{"formula": "amorphous InGaZnO₄ capped with amorphous SiO₂", "case": "interstitial H (charge +1; 2.5 Å into the amorphous InGaZnO4 from the interface; nearest its centre are H at 0.0 Å, O at 1.0 Å and O at 1.7 Å) in a stack", "xc": "PBEsol on HSE06 geometries", "remark": "atoms' shifts narrowly missed their lab check; one small model of the interface", "initial-state shift in the 1s binding energy of one oxygen atom caused by the defect centered 2.6 Å away [eV]": 0.02, "initial-state shift in the 2p binding energy of one silicon atom caused by the defect centered 2.8 Å away [eV]": 0.35, "initial-state shift in the 1s binding energy of one oxygen atom caused by the defect centered 2.8 Å away [eV]": 0.15, "defect-induced O 1s core-level binding energy shift (initial-state approximation, single atom at 3.0 Å from the defect centre, lower-valued of 2 groups there) [eV]": 0.16, "initial-state O 1s core-level shift (CLS) in binding energy due to the defect for a single atom at 3.0 Å from its centre (higher in value of 2 inequivalent sites there) [eV]": 0.24, "initial-state shift in the 1s binding energy of one oxygen atom caused by the defect centered 3.3 Å away [eV]": 0.15}
{"formula": "amorphous SiO2 between TiN(001) electrodes with 1.7 more O per nm²", "case": "Ti on Si's site (2.1 Å into the amorphous SiO2 from the electrode's outer plane; nearest its centre are Ti at 0.0 Å, O at 1.9 Å and O at 1.9 Å) in a stack", "xc": "PBEsol on r2SCAN geometries", "remark": "atoms' shifts narrowly missed their lab check; one small model of the interface", "defect-induced O 1s core-level binding energy shift (initial-state approximation, single atom at 1.9 Å from the defect centre, lower-valued of 2 groups there) [eV]": -0.95, "initial-state O 1s core-level shift (CLS) in binding energy due to the defect for a single atom at 1.9 Å from its centre (higher in value of 2 inequivalent sites there) [eV]": -0.23, "defect-induced O 1s core-level binding energy shift (initial-state approximation, single atom at 2.0 Å from the defect centre, lower-valued of 2 groups there) [eV]": -0.89, "initial-state O 1s core-level shift (CLS) in binding energy due to the defect for a single atom at 2.0 Å from its centre (higher in value of 2 inequivalent sites there) [eV]": 0.49, "initial-state shift in the 1s binding energy of one nitrogen atom caused by the defect centered 2.1 Å away [eV]": 0.37, "initial-state shift in the 2p binding energy of one silicon atom caused by the defect centered 2.6 Å away [eV]": -0.21}
{"formula": "GaN(0001)–Al₂O₃ interface structure", "case": "N vacancy with added O (charge +1; 1.5 Å into the GaN from the interface at the Ga face (0001) of GaN; nearest its centre are O at 0.0 Å, Ga at 2.0 Å and Ga at 2.0 Å) in a stack", "xc": "PBEsol on HSE06 geometries", "remark": "atoms' shifts narrowly missed their lab check; one small model of the interface; the glass has partly ordered", "initial-state shift in the 1s binding energy of one oxygen atom caused by the defect centered 3.2 Å away [eV]": 0.51}
{"formula": "SiO₂/Si₀.₇₅Ge₀.₂₅(110) strained to Si", "case": "Si dangling bond (backed by three Si, a centre of the Pb family) (charge 0; spin moment 1 μB; 1.0 Å into the Si0.75Ge0.25 from the interface; nearest its centre are Si at 0.0 Å, Si at 2.3 Å and Si at 2.3 Å) in a stack", "xc": "PBEsol on HSE06 geometries", "remark": "atoms' shifts narrowly missed their lab check; one small model of the interface", "average initial-state O 1s BE shift due to the defect for 2 atoms 4.0 Å from its center [eV]": -0.01, "average initial-state O 1s BE shift due to the defect for 2 atoms 4.2 Å from its center [eV]": -0.01}